DFT results

Calculations on Se on N's site in wurtzite AlN (P63mc) (net spin 0 μB at charge +1 and 1 μB at charge 0) with DD-r2SCAN yield a (+1/0) level relative to the valence band maximum of 5.70 eV and a (+1/0) level's depth below the conduction band minimum of 0.95 eV.

With hybrid DFT (HSE06), we obtain for interstitial Cl inside the layer in free-standing monolayer ZrNCl (β) (remark: the same atoms are lower as another defect; its charges may be different centres; a charge is only barely stable; such values missed their lab check) a (+2/+1) level relative to the valence band maximum of 0.12 eV, a (+2/+1) level's depth below the conduction band minimum of 2.77 eV and a defect level ε(+2/+1) with respect to the vacuum level of -7.30 eV.

Calculations on a Ga_Sb center in GaSb-I (total magnetic moment 1 μB for q = -1 and 0 μB for q = -2) with hybrid DFT (HSE06) (remark: depends on the cell's size) yield a (-1/-2) level relative to the valence band maximum of 0.24 eV and a (-1/-2) level's depth below the conduction band minimum of 0.53 eV.

Calculations on an Ag_i center in LiNbO3-type LiTaO3 with r2SCAN with HSE06 band edges (remark: a lower state may be missing; less sure for a partly filled d or f shell; an unsure finite-size correction; the carriers may be the host's own; a charge may not be stable; the host's gap is unsure; the guest may have taken a host atom's site) yield a (+5/+4) level relative to the valence band maximum of 0.92 eV and a (+5/+4) level's depth below the conduction band minimum of 4.52 eV.

With hybrid DFT (HSE06), we obtain for Er on Mg's site in rutile MgF2 (P42/mnm) (remark: a lower state may be missing; a charge may not be stable; the host's gap may be too narrow; this method missed its lab check; 4f levels left out) a (0/-1) level relative to the valence band maximum of 9.42 eV and a (0/-1) level's depth below the conduction band minimum of 0.05 eV.

Calculations on the (V_Ga + S_O) complex in β-Ga2O3 (with the Ga site 4-coordinated by O (⟨d⟩ = 1.84 Å) and the O site 3-coordinated by Ga (⟨d⟩ = 1.87 Å), net spin moment 1 μ_B at q = +2, 0 μ_B at q = +1, q = +1 metastable) with DFT (r2SCAN) (remark: it has rearranged away from the named sites; one charge is never the lowest (negative U); the same atoms are lower as another defect; this method missed its lab check) yield a (+2/+1) level relative to the valence band maximum of 2.10 eV and a (+2/+1) level's depth below the conduction band minimum of 0.93 eV.

Calculations on an As_i center in MgZnSe2 (P-4m2) (ordered phase of the alloy) with DD-RSH-CAM (remark: a lower state may be missing; the guest may have taken a host atom's site; a charge may not be stable; this method missed its lab check) yield a (+3/+2) level relative to the valence band maximum of 0.90 eV, a (+3/+2) level's depth below the conduction band minimum of 2.85 eV, a (+2/+1) level relative to the valence band maximum of 1.02 eV and a (+2/+1) level's depth below the conduction band minimum of 2.74 eV.

With hybrid DFT (HSE06), we obtain for Hf on Mg's site in MgO (Fm-3m) (net spin 0 μB at charge +2 and 1 μB at charge +1) a (+2/+1) level relative to the valence band maximum of 5.56 eV and a (+2/+1) level's depth below the conduction band minimum of 0.98 eV.